Simulation summary

The reaction [C5H7O2]* + MoCl5 → Cl* + [C5H7O2]MoCl4* at a full inhibitor layer of acetylacetone (enol) (bound by Hacac + OH* → C5H7O2* + H2O; 3.3 per nm²) on amorphous HfO2 with 6.7 OH per nm² (1.19 nm² cell) was studied in r2SCAN+rVV10 (remark: one patch of a glass that a learned potential made), where its Bader partial charge on the reacting O atom in the transition-state structure equals -1.22 e, its Bader partial charge on the reacting Mo atom in the transition-state structure equals 2.05 e and its Bader partial charge on the reacting Cl atom in the transition-state structure equals -0.70 e.
Within optB88-vdW//r2SCAN+rVV10, MoCl5 adsorbed on a full inhibitor layer of butylphosphonic acid (bound by BuPO3H2 + OH* → PC4H10O3* + H2O; 4.5 per nm²) on m-ZrO<sub>2</sub>(-111) hydroxylated with 4.5 bridging OH nm⁻² (cell footprint 1.33 nm²) (remark: not checked against measurements; the reference layer relaxed to a lower form) is found to have a molecular adsorption energy (negative if bound) of -0.86 eV.
The reaction Cl* + MoOCl4 → MoOCl5* (bound by one of its O in the place of that Cl) on Si(100)-(2×1), with one Cl on each dimer atom (1.18 nm² cell) was studied in r2SCAN+rVV10, where its length of the new Mo-Cl bond in the product equals 2.29 Å and its length of the new O-Si bond in the product equals 1.65 Å.
Dicarbonyl(cyclopentadienyl)(ethyl)ruthenium adsorbed on a full inhibitor layer of aniline (bound by aniline → C6H6N* + ½ H2; 5.4 per nm²) on bare Cu(111) (1.48 nm² cell, gas at 10 Pa) was studied in transition-state theory on r2SCAN+rVV10 (remark: not checked against measurements; with estimated vibrations), where its log10 of the fractional coverage of physisorbed or chemisorbed intact molecules in equilibrium with the gas at 250 °C, not counting reactions equals -10.2.
RuO4 adsorbed on 4H-SiC(0001):H (one Si–H bond per topmost Si) (A = 0.98 nm², P = 10 Pa) was studied in transition-state theory on r2SCAN+rVV10 (remark: not checked against measurements; on the hexagonally stacked one of this polytype's two terraces), where its log10 of the fractional coverage of physisorbed or chemisorbed intact molecules in equilibrium with the gas at 250 °C, not counting reactions equals -8.9.
Within transition-state theory on rev-vdW-DF2//r2SCAN+rVV10 (no better than guessing on published processes), the initial uptake of tricarbonyl(2,3-dimethylbutadiene)ruthenium with no inhibitor on bare WC(0001), ending in W versus methylated amorphous SiO2 (a model of SiOCH), with 2.8 Si-CH3 and 1.4 OH per nm² (precursor at 10 Pa) (remark: this method missed its lab check on sticking probabilities; first steps on ideal surfaces, not a film's selectivity; one patch of a glass that a learned potential made; the slab may have a lower form; this approach missed its lab check on selectivity; uptake on SiOCH may be too low; uptake on WC(0001) may be too high) is found to have a log10(rate on WC(0001) / rate on SiOCH) at 150 °C of 14.3.
Within r2SCAN+rVV10, the reaction MoOF3* + H2 → MoHOF2* + HF on amorphous MoO3 with 4.1 OH per nm² (a model of molybdenum's native oxide), carrying the product of O-H* + MoOF4 → O-MoOF3* + HF (1.46 nm² cell) (remark: not checked against measurements; one patch of a glass that a learned potential made; the precursor's own reaction is doubtful) is found to have a ΔE<sub>r</sub> for non-interacting reactants going to non-interacting products of 1.20 eV.
Within optB88-vdW//r2SCAN+rVV10, the reaction Ru(dmbd)(CO)2* + H2 → Ru(dmbd)(CO)2(H2) (which leaves the surface) on wurtzite CoO(0001) with 5.7 bridging OH per nm² (a model of cobalt's native oxide), carrying the product of Ru(dmbd)(CO)3 → Ru(dmbd)(CO)2* + CO (cell footprint 1.40 nm²) (remark: not checked against measurements; this method nearly closes the oxide's gap) is found to have an activation energy from the adsorbed state of 1.06 eV and an apparent barrier (transition state vs. separated reactants) of 0.96 eV.
Within transition-state theory on rev-vdW-DF2//r2SCAN+rVV10, the reaction O-H* + Hf(NMe2)4 → O-Hf(NMe2)3* + HNMe2 (Hf(NMe2)4 = tetrakis(dimethylamido)hafnium) at a full inhibitor layer of (dimethylamino)dimethyl(octyl)silane (bound by SiMe2(nOct)(NMe2) + H* → SiC10H23* + C2H7N; 2.8 per nm²), less one molecule per cell, on a-SiO<sub>2</sub> with an OH site density of 4.1 sites/nm² (A = 1.45 nm², P = 10 Pa) (remark: not checked against measurements; one patch of a glass that a learned potential made; the reference layer relaxed to a lower form; the slab has a lower form; with estimated vibrations) is found to have a log10 of the net turnover frequency in s⁻¹ at 150 °C, neglecting competing reactions of -7.2, a log10 of the net turnover frequency in s⁻¹ at 250 °C, neglecting competing reactions of -7.0 and a log10 of the net turnover frequency in s⁻¹ at 350 °C, neglecting competing reactions of -6.9.
The reaction N-H* + Ru(EtCp)2 → N-Ru(EtCp)* + EtCpH (Ru(EtCp)2 = bis(ethylcyclopentadienyl)ruthenium) at a full inhibitor layer of pinacolborane (bound by HBpin + H* → BC6H12O2* + H2; 1.7 per nm²) on amorphous Si<sub>3</sub>N<sub>4</sub> with surface densities of 4.3 NH<sub>2</sub> and 4.3 NH per nm² (A = 1.16 nm², P = 10 Pa) was studied in transition-state theory on optB88-vdW//r2SCAN+rVV10 (remark: not checked against measurements; its edge-sharing tetrahedra may be unusually reactive; one patch of a glass that a learned potential made; the slab has a lower form; with estimated vibrations), where its activation energy for reaction out of the adsorbed state from the Arrhenius equation at 250 °C equals 2.32 eV, its log10[k(250 °C)/s⁻¹] for the adsorbed precursor state reacting equals -9.4, its base-10 logarithm of the reverse rate coefficient in s⁻¹ at 250 °C equals 9.7, its E<sub>A</sub> (Arrhenius) for volatile product desorption at 250 °C equals 1.09 eV, its log10 of the rate coefficient for desorption of the gaseous product in s⁻¹ at 250 °C equals 7.9 and its lg of the reactive collision probability at the surface at 250 °C equals -21.1.
Within transition-state theory on r2SCAN+rVV10, the reaction SiH3(NSi2H6) → SiH2(NSi2H6)* + H* at a full inhibitor layer of aniline (bound by aniline → C6H6N* + ½ H2; 4.5 per nm²) on pristine (100) surface of TiN (A = 1.78 nm², P = 10 Pa) (remark: not checked against measurements; with estimated vibrations) is found to have a base-10 logarithm of the reverse rate coefficient in s⁻¹ at 250 °C of 13.0 and a lg of the reactive collision probability at the surface at 250 °C of -20.4.
Within transition-state theory on optB88-vdW//r2SCAN+rVV10, the reaction Si-H* + MoCl5 → Si-MoCl4* + HCl on Si0.5Ge0.5(100)-(2×1), with one H on each dimer atom (1.22 nm² cell, gas at 10 Pa) (remark: r2SCAN+rVV10 missed its lab check on sticking probabilities; one random arrangement of the alloy; with estimated vibrations) is found to have a log10 of the net turnover frequency in s⁻¹ at 150 °C, neglecting competing reactions of 1.5, a log10 of the net turnover frequency in s⁻¹ at 250 °C, neglecting competing reactions of 1.2, a log10 of the net turnover frequency in s⁻¹ at 350 °C, neglecting competing reactions of 1.0 and a log10 of the net turnover frequency in s⁻¹ at 450 °C, neglecting competing reactions of 0.9.
The reaction [C4H7O]* + Hf(NMe2)4 → NMe2* + [C4H7O]Hf(NMe2)3* (Hf(NMe2)4 = tetrakis(dimethylamido)hafnium) at a full inhibitor layer of butanal (bound by butanal → C4H7O* + ½ H2; 6.1 per nm²), less one molecule per cell, on pristine Co(0001) (cell footprint 1.47 nm²) was studied in optB88-vdW//r2SCAN+rVV10 (remark: not checked against measurements; from a constrained structure, not a true saddle; the reference layer relaxed to a lower form), where its apparent barrier (transition state vs. separated reactants) equals 2.95 eV and its activation energy from the adsorbed state equals 3.80 eV.
The reaction Al(iBu)3 → Al(iBu)2* + iBu* (Al(iBu)3 = triisobutylaluminium) at a full inhibitor layer of aniline (bound by aniline → C6H6N* + ½ H2; 2.6 per nm²), less one molecule per cell, on bare Mo(110) (1.54 nm² cell) was studied in rev-vdW-DF2//r2SCAN+rVV10 (remark: not checked against measurements), where its apparent barrier (transition state vs. separated reactants) equals -1.14 eV, its activation energy from the adsorbed state equals 0.46 eV, its change in transition-state energy on inhibition, inhibited minus uninhibited, most favourable site on each surface equals 1.40 eV and its final-state energy with products adsorbed, relative to reactants at infinite separation equals -1.57 eV.
H2O adsorbed on a full inhibitor layer of C6H6 (bound by C6H6 → C6H5* + ½ H2; 2.7 per nm²) on pristine W(110) (A = 1.48 nm², P = 10 Pa) was studied in transition-state theory on r2SCAN+rVV10 (remark: this method missed its lab check on layers' densities and losses; includes a rearrangement of the surface), where its log10 of the fractional coverage of physisorbed or chemisorbed intact molecules in equilibrium with the gas at 250 °C, not counting reactions equals -9.1.
The reaction MoO2Cl2 → MoOCl2* + O* at a full inhibitor layer of aniline (bound by aniline → C6H6N* + H*; 2.7 per nm²), less one molecule per cell, on bare (010) surface plane of NiSi (Pnma indexing, shortest cell edge along b) (cell footprint 1.13 nm²) was studied in r2SCAN+rVV10 (remark: the slab has a lower form), where its Bader partial charge on the reacting Si atom in the transition-state structure equals 1.11 e, its Bader partial charge on the reacting Mo atom in the transition-state structure equals 1.63 e and its Bader partial charge on the reacting O atom in the transition-state structure equals -1.54 e.
The reaction [C2H3O2]* + Ru(acac)2(CO)2 → [C2H3O2]Ru(acac)2(CO)* + CO (Ru(acac)2(CO)2 = bis(acetylacetonato)dicarbonylruthenium) at a full inhibitor layer of acetic acid (bound by AcOH → C2H3O2* + ½ H2; 7.6 per nm²) on bare Ru(0001) (1.57 nm² cell) was studied in rev-vdW-DF2//r2SCAN+rVV10 (remark: not checked against measurements), where its final-state energy with products adsorbed, relative to reactants at infinite separation equals 1.28 eV and its ΔE<sub>r</sub> for non-interacting reactants going to non-interacting products equals 1.50 eV.
HfCl4 adsorbed on a full inhibitor layer of aniline (bound by aniline → aniline*; 1.3 per nm²) on pristine Ir(111) (cell footprint 1.59 nm²) was studied in transition-state theory on optB88-vdW//r2SCAN+rVV10 (remark: not checked against measurements; with estimated vibrations), where its k<sub>B</sub> T² d ln k<sub>des</sub>/dT for molecular desorption at 250 °C equals 2.45 eV, its log10 of the rate constant for non-dissociative desorption in s⁻¹ at 150 °C equals -11.9, its log10 of the rate constant for non-dissociative desorption in s⁻¹ at 250 °C equals -6.3 and its log10 of the rate constant for non-dissociative desorption in s⁻¹ at 350 °C equals -2.5.
Within HSE06-D3(BJ)//r2SCAN+rVV10, the reaction MoF6 → MoF5* + F* on GaN(0001) surface terminated by OH on three quarters of the top Ga and by H<sub>2</sub>O on the remaining quarter (cell footprint 1.05 nm²) (remark: r2SCAN+rVV10 missed its lab check on barriers; other bonds change too; the polar slab has an unscreened field; the saddle may be that of another motion; the slab has a lower form) is found to have an apparent barrier (transition state vs. separated reactants) of -0.34 eV.
MoCl5 adsorbed on a full inhibitor layer of aniline (bound by aniline + OH* → C6H6N* + H2O; 3.3 per nm²), less one molecule per cell, on La<sub>2</sub>O<sub>3</sub>(0001) (hexagonal, hydroxylated, 10.0 OH/nm²) (A = 1.20 nm², P = 10 Pa) was studied in transition-state theory on r2SCAN+rVV10 (remark: not checked against measurements; the adsorbed precursor is ionized, so this holds only at about one per cell; the slab has a lower form; the surface has many forms, and lower ones may exist; with estimated vibrations), where its log10 of the fractional coverage of physisorbed or chemisorbed intact molecules in equilibrium with the gas at 400 °C, not counting reactions equals -2.1.
Methoxo(methyl)bis(methylcyclopentadienyl)hafnium adsorbed on a-InGaZnO<sub>4</sub> with an OH site density of 6.9 sites/nm² (A = 1.16 nm², P = 10 Pa) was studied in transition-state theory on rev-vdW-DF2//r2SCAN+rVV10 (remark: not checked against measurements; one patch of a glass that a learned potential made; the slab has a lower form), where its log10 of the fractional coverage of physisorbed or chemisorbed intact molecules in equilibrium with the gas at 250 °C, not counting reactions equals -6.4.
MoCl5 adsorbed on a full inhibitor layer of bis(dimethylamino)dimethylsilane (bound by SiMe2(NMe2)2 → SiC4H12N* + C2H6N*; 1.3 per nm²) on bare c-TaN(100) (distorted) (A = 1.54 nm², P = 10 Pa) was studied in transition-state theory on optB88-vdW//r2SCAN+rVV10 (remark: not checked against measurements; its electronic state is in doubt; the ideal slab's distortion is peculiar to this cell; with estimated vibrations), where its log10 of the fractional coverage of physisorbed or chemisorbed intact molecules in equilibrium with the gas at 400 °C, not counting reactions equals 0.0.
Within optB88-vdW//r2SCAN+rVV10, the reaction MoCl5 → MoCl4* + Cl* at a full inhibitor layer of FC6H4NH2 (bound by FC6H4NH2 + OH* → C6H5NF* + H2O; 3.6 per nm²) on a-Al<sub>2</sub>O<sub>3</sub> with an OH site density of 7.2 sites/nm² (cell footprint 1.11 nm²) (remark: not checked against measurements; an unconfirmed saddle; one patch of a glass that a learned potential made; the slab has a lower form) is found to have an apparent barrier (transition state vs. separated reactants) of 0.29 eV and a change in transition-state energy on inhibition, inhibited minus uninhibited, most favourable site on each surface of 1.87 eV.
The reaction Ge-H* + MoCl5 → Ge-MoCl4* + HCl on dimerized Ge(100)-(2×1) surface saturated with one H atom per dimer atom (cell footprint 1.28 nm²) was studied in optB88-vdW//r2SCAN+rVV10 (remark: not checked against measurements), where its final-state energy with products adsorbed, relative to reactants at infinite separation equals -0.89 eV, its ΔE<sub>r</sub> for non-interacting reactants going to non-interacting products equals -0.64 eV and its gaseous product desorption energy equals 0.25 eV.
The reaction MoCl5 → MoCl4* + Cl* at a full inhibitor layer of (dimethylamino)trimethylsilane (bound by SiMe3(NMe2) → SiC5H14N* + ½ H2; 2.0 per nm²), less one molecule per cell, on pristine Rh(111) (A = 0.99 nm², P = 10 Pa) was studied in transition-state theory on r2SCAN+rVV10 (remark: not checked against measurements; r2SCAN+rVV10's magnetism here may be an artefact; with estimated vibrations), where its log10 of the net turnover frequency in s⁻¹ at 250 °C, neglecting competing reactions equals 4.1, its log10 of the net turnover frequency in s⁻¹ at 400 °C, neglecting competing reactions equals 4.1 and its log10 of the net turnover frequency in s⁻¹ at 550 °C, neglecting competing reactions equals 4.0.